Computed values

Crystal; Symmetry; Method; Result
C₁₇H₁₅N₃S₂; P1̄; r2SCAN+rVV10; "mean Bader charge (C) 0.13 e; mean Bader charge (H) 0.10 e; mean Bader charge (N) -1.31 e; mean Bader charge (S) 0.11 e"
TiTaCAs; P6₃mc; r2SCAN; bulk modulus 206 GPa
MgHf₃Zr₄N₈; R3̄m; r2SCAN; "states at the Fermi level per eV per atom of its element (Hf 5d) 0.31; states at the Fermi level per eV per atom of its element (Zr 4d) 0.61; states at the Fermi level per eV per atom of its element (N 2p) 0.099"
KCu2AsBr6; R-3; r2SCAN+rVV10 shifted to the HSE06 gap; "refractive index at long wavelengths 2.19; electronic permittivity 4.78; refractive index at 589 nm 2.38; birefringence at long wavelengths 0.249; birefringence at 589 nm 0.360; Abbe number 6.5"
C₁₂H₂AgBr₂N₄; P1̄; r2SCAN+rVV10; "electron mass (at 7° from the normal to the ab plane) 1.1 m_e; electron mass (at 16° from the normal to the ac plane) 3.1 m_e; electron mass (at 17° from a) 3.7 m_e"
CoV5O12; P1; r2SCAN+U; formation energy -2.26 eV per atom
ZrTeS; P3m1; r2SCAN+rVV10; "field gradient Vzz (Zr) -0.60 ×10²¹ V/m²; field gradient's asymmetry (Zr) 0.00; quadrupole coupling size (Zr) 2.56 MHz; highest NQR line (Zr) 0.768 MHz; field gradient Vzz (Te) -9.53 ×10²¹ V/m²; field gradient's asymmetry (Te) 0.00"
Y₅ScMg₄; P4/mmm; r2SCAN; "log moment slope with log volume 1.73; hydrostatic bulk modulus 43.6 GPa"
NiPt₂Ag; P4/mmm; r2SCAN; magnetic moment 0.41 μB per atom
CaNiAlSi₂; I4̄m2; r2SCAN; "unscreened plasma energy of free electrons 4.31 eV; least unscreened plasma energy over polarisations 3.57 eV; lowest plasmon 16.17 eV; interband onset 0.32 eV; sunlight absorbed by an opaque piece 51 %; daylight through a 10 nm film 28 %"
Zr2CoCuGe2; P3m1; r2SCAN; "electrons per atom (filled shells, Ge 4s) 1.4; band centre from the Fermi level (filled shells, Ge 4s) -9.84 eV; electrons per atom (filled shells, Ge 4p) 3.2; band centre from the Fermi level (filled shells, Ge 4p) -3.76 eV"
Y₃Ag₃TiSe₈; R3̄m; r2SCAN+rVV10; "shear modulus 18.5 GPa; Young's modulus 50.2 GPa; Poisson ratio 0.36; density 5.73 g/cm³; hydrostatic bulk modulus 57.8 GPa; universal anisotropy index 2.4"